Calculated properties

Crystal  Space group  Case  Theory  Remark  Result
Y3PtZn3Si2  -  (10-10) film, about 12 Å thick (on the ordered crystal's own axes), with La for the outermost Y  hybrid DFT (HSE06)  -  DOS within ~0.2 eV of EF 0.395 states/eV per atom
rhombohedral AlGa₇P₂As₆  R3m  iron replacing gallium (site 6 of 7), 1-in-21 replacement  DFT-PBEsol  doubtful: it relaxed to a cell whose proportions differ from the given one's by over 8%  total spin magnetic moment of the cell 3.88 μ_B; maximum site-projected spin moment 2.906 μ_B
ZrTiPd6  P63/mmc  -  SevenNet-l3i5 (machine-learned potential)  -  V/N 15.9 Å^3/atom
tetragonal GaRh₂Ta  P4/mmm  -  HSE03+SOC  -  theoretical band gap Eg 0.00 eV
tetragonal IrRuCaSi₂  I4̄m2  neutral antisite silicon on the ruthenium sublattice, 25-atom supercell, referenced to the pure elements  hybrid DFT (HSE06)  doubtful: it includes the strain energy of another functional's geometry  ΔEf 2.52 eV
monoclinic TlGeF₂Br  P2₁/m  two-dimensional (2D) nanosheet, 1-layer  hybrid DFT (HSE06)  doubtful: the cell may not be fully relaxed  theoretical lowest direct bandgap 3.808 eV
tolovkite (IrSbS)  -  fluorine replacing sulfur, 1-in-8 replacement  DFT (r2SCAN)  doubtful: the moment doesn't fit the electron count, so bands are partly filled on this k-mesh  total spin magnetic moment of the cell 0.851 μ_B; maximum site-projected spin moment 0.175 μ_B
orthorhombic AlHg₂KS₄  I222  neutral interstitial potassium, calculated in a cell of 32 atoms  DFT (r2SCAN)  -  maximum atomic displacement in the host lattice 0.470 Å
orthorhombic AlCrZnS₄  Imma  silicon replacing aluminum, 1-in-4 replacement  DFT (LDA)  -  theoretical widest band gap in the vicinity of the Fermi level 0.266 eV; theoretical energy of the lowest unoccupied state relative to the highest occupied state 0.000 eV
tetragonal Al₅CuIr₄  P4/mmm  gold replacing copper, 1-in-4 replacement  DFT (r2SCAN)  -  ΔE_sub 0.20 eV
tetragonal In₃Pd₄Hf(100) surface  I4/mmm  film 11.6 angstroms in thickness  hybrid DFT (HSE06)  -  theoretical band gap Eg 0.00 eV
cubic In₂Y₆NO  Fm3̄m  -  SevenNet-l3i5 (machine-learned potential)  -  G_VRH 35.38 GPa; E_Hill 93.12 GPa; c11 126.5 GPa; c12 63.23 GPa; c44 38.11 GPa; isotropic Poisson ratio (VRH) 0.316
tetragonal AgNi₂Zr₂(100) surface  P4/mbm  film 10.5 angstroms in thickness  hybrid DFT (HSE06)  -  theoretical band gap Eg 0.00 eV
Ba2CuPoO6  Fm-3m  Te substituting for Po, 1 in 4  DFT (r2SCAN)  -  ΔE_sub -1.95 eV
InAg₂  -  (101)-oriented slab, around 8 Å thick, {610} surface in the parent cubic setting, substitutional Au on the outermost In sites  hybrid DFT (HSE06)  -  DOS within ~0.2 eV of EF 0.272 states/eV per atom
cubic AuCr₂Se₄  Fd3̄m  phosphorus replacing selenium, 12.5% P doping  hybrid DFT (HSE06)  -  DOS within ~0.4 eV of EF 0.300 states/eV per atom; spin polarization around the Fermi energy 7.89 %; total spin magnetic moment of the cell 11.04 μ_B; maximum site-projected spin moment 3.109 μ_B
gallium(III) nitride  -  molybdenum replacing gallium, 1-in-18 replacement  PBEsol+SOC  doubtful: the moment doesn't fit the electron count, so bands are partly filled on this k-mesh  total spin magnetic moment of the cell 1.514 μ_B; maximum site-projected spin moment 1.138 μ_B; highest atom-resolved orbital moment mL in absolute value 0.032 μ_B
tetragonal Hf₅Se₄(110) surface  I4/m  film 7.3 angstroms in thickness  hybrid DFT (HSE06)  -  workfunction 3.37 eV
monoclinic PtNiCo₈Ir₂  C2  -  DFT-PBEsol  -  V/N 11.5 Å^3/atom
cubic Ni₄ScLa  F4̄3m  neutral vacant lanthanum site, 24-atom supercell, referenced to the pure elements  r²SCAN+rVV10  -  ΔEf 0.74 eV
tetragonal AlYGe  I4/mmm  neutral antisite germanium on the aluminum sublattice, calculated in a cell of 30 atoms  optB88-vdW  -  DOS within ~0.4 eV of EF 0.423 states/eV per atom
cubic ScBa₂AsO₆  Fm3̄m  germanium replacing arsenic, 1-in-4 replacement  DD-r²SCANH  doubtful: the moment doesn't fit the electron count, so bands are partly filled on this k-mesh  theoretical energy of the lowest unoccupied state relative to the highest occupied state 0.000 eV; total spin magnetic moment of the cell 0.500 μ_B; maximum site-projected spin moment 0.067 μ_B
melilite-type Y₂Be₂SiO₇(100) surface  -  film 10.9 angstroms in thickness  optB86b-vdW  -  conduction band minimum below the vacuum level 2.03 eV
atokite (SnPd₃)  -  magnesium replacing tin, 1-in-8 replacement  DFT (r2SCAN)  -  lattice constant a 3.994 Å; average of the 12 shortest interatomic distances from the doping site 2.816 Å; relative change in volume per atom -0.627 %
orthorhombic AlGa₅N₆  C222  neutral interstitial nitrogen, calculated in a cell of 24 atoms  DD-r²SCANH  doubtful  theoretical widest band gap in the vicinity of the Fermi level 2.665 eV
tetragonal In₄RhIr₃(100) surface  I4/mmm  film 9.1 angstroms in thickness  DFT (r2SCAN)  -  theoretical band gap Eg 0.00 eV
monoclinic Cu₃Zr  C2/m  neutral vacant copper site (site 2 of 3), calculated in a cell of 36 atoms  DFT (r2SCAN)  -  DOS within ~0.4 eV of EF 0.829 states/eV per atom
CaMg3CuSe5  Imm2  -  DFT-PBEsol  doubtful: the cell and its end members may not have kept one structure  mixing energy relative to Mg₄CuSe₅ and Ca₄CuSe₅ in the Immm structure 14.16 meV per atom
tetragonal ZnLaAs₂  P4/nmm  -  DFT-PBEsol  -  G_VRH 30.97 GPa; E_Hill 81.33 GPa; c11 110.7 GPa; c12 45.28 GPa; c13 58.64 GPa; c33 107.4 GPa
Al₄Co₅Fe  -  (110)-oriented slab, thickness ~8 Å, Sn replacing the outermost Al atoms  DFT (r2SCAN)  -  magnetic moment per atom 0.58 μB per atom
ThCr2Si2-type Fe₂ErGe₂(100) surface  -  film 5.9 angstroms in thickness  DFT-PBEsol  doubtful  magnetic moment per atom 0.55 μB per atom
orthorhombic Cu₃BaO₄  Cmmm  gadolinium replacing barium, 1-in-4 replacement  DFT (r2SCAN)  -  DOS within ~0.4 eV of EF 0.167 states/eV per atom; spin polarization around the Fermi energy -14.39 %; maximum site-projected spin moment 6.973 μ_B